First-principles data

Sr₂Pt₅Ge₄ (space group No. 69) by r2SCAN => unscreened free-carrier plasma energy ħω_p 3.80 eV, smallest eigenvalue of the unscreened plasma frequency tensor 2.63 eV, lowest plasmon frequency 14.19 eV, negative of the ratio of the real to the imaginary part of the permittivity at 633 nm 0.20, solar absorptivity of the opaque material 45 %, luminous transmittance T_lum for a 10 nm thin film 36 %
AgTi₄S₈ (space group No. 12) by r2SCAN => maximum ρλ over the transport axes 85.1 ×10⁻¹⁶ Ω m²
plutonium tetrachloride (space group No. 65) by HSE06 => calculated smallest direct gap 2.65 eV
Ca₃MgCu₃ (space group No. 11) by r2SCAN => calcium 3d density of states at the Fermi energy per eV per calcium atom 0.50, copper 3d density of states at the Fermi energy per eV per copper atom 0.058
NaFeUN3 (space group P21/m) by r²SCAN shifted to the HSE06 gap => RI at 589 nm (vibration direction 28° from a) 2.06, refractive index at 589 nm at 40° to the c axis 3.01, refractive index along the b axis at 589 nm 3.19
NaPu₄O₁₂ (space group No. 12) by r2SCAN => heat of formation -2.63 eV per atom
Rb₅PtAs₂ (space group No. 194) by r²SCAN+rVV10 => elastic modulus c11 32.3 GPa, elastic modulus c12 15.7 GPa, elastic modulus c13 6.6 GPa, elastic modulus c33 43.2 GPa, elastic modulus c44 2.2 GPa
Sc2Zn6Sn3 (space group P-62m) by r2SCAN => reflectance at a wavelength of 450 nm 65 %, reflectance at a wavelength of 550 nm 65 %, reflectance at a wavelength of 633 nm 66 %, reflectance at a wavelength of 650 nm 67 %
Fe₃Ni (space group No. 10) by r²SCAN+SOC => magnetocrystalline anisotropy coefficient 1.16 MJ/m³, magnetocrystalline energy 0.083 meV per magnetic atom, anisotropy field Ba 1.3 T, magnetic hardness parameter κ 0.52, theoretical maximum energy product 1052 kJ/m³, spin magnetization μ₀M 2.30 T
B1 americium nitride by r2SCAN => heat of formation -1.30 eV per atom
Mg2Ni (space group Fddd) by r2SCAN => heat of formation -0.12 eV per atom [expt.: Mg2Ni (hexagonal, P6222): formation enthalpy -12.4 kcal/mol (298 K)]
Ni2AuIn (space group P4/mmm) by r2SCAN => ε″ (interband, 3 eV) 11, ε″ (interband, 5 eV) 8.3
V4FePt5 (space group P4/mmm) by r2SCAN => calculated E_gap 0.00 eV
Ca₃Ga₃Al (space group No. 12) by r2SCAN => ε″ (interband, 0.5 eV) 42, ε″ (interband, 0.75 eV) 30, ε″ (interband, 1 eV) 19, ε″ (interband, 1.25 eV) 24, ε″ (interband, 1.5 eV) 27, ε″ (interband, 2 eV) 18
cadmium oxide (space group No. 87) by r²SCAN shifted to the HSE06 gap => ordinary index no at 589 nm (E ⊥ c) 2.34, index of refraction along c at a wavelength of 589 nm 2.13 [expt.: CdO (Fm-3m): refractive index 2.49 (at 670.8 nm, 298 K); CdO (rock salt): refractive index 2.49]
ordered Hf₀.₅Ti₀.₅GeSb (space group No. 99) by r2SCAN => shear modulus μ 82.7 GPa, E-modulus 198 GPa, Poisson coefficient 0.19, crystallographic density Dx 8.61 g/cm3, inverse volume compressibility 108 GPa, universal anisotropic index 0.13
Nb₂VIn (space group No. 123) by r2SCAN => ε″ (interband, 3 eV) 21, ε″ (interband, 5 eV) 11
Y3Sc2Mg2 (space group Cmmm) by r2SCAN => yttrium 4d occupation number per atom 2.3, band center ε_4d − EF of occupied Y states -1.01 eV, scandium 3d occupation number per atom 1.8, band center ε_3d − EF of occupied Sc states -0.81 eV
Ac₆NpO₁₂ (space group No. 148) by r2SCAN => net magnetization 0.034 T
Rb3LaSb2O8 (space group P-3m1) by HSE06 => calculated E_gap 4.64 eV
Ti₂PdSi₂ (space group No. 127) by r2SCAN => unscreened plasma frequency 2.21 eV, vF,rms 2.34 ×10⁵ m/s, ρ0λ product 26.2 ×10⁻¹⁶ Ω m², minimum plasma energy ħω_p 1.99 eV, maximum plasma frequency 2.32 eV, ρλ along the most favorable axis 22.6 ×10⁻¹⁶ Ω m²
Ti₄Ni₄Ge₇ (space group No. 139) by r2SCAN => heat of formation -0.52 eV per atom
VRuAu (space group No. 129) by r2SCAN => DOS at EF 0.49 per eV per atom
La3Ge2Si2 (space group C2/m) by r2SCAN => optical dielectric constant (real part, 633 nm) 3.4, ε2 at 633 nm 20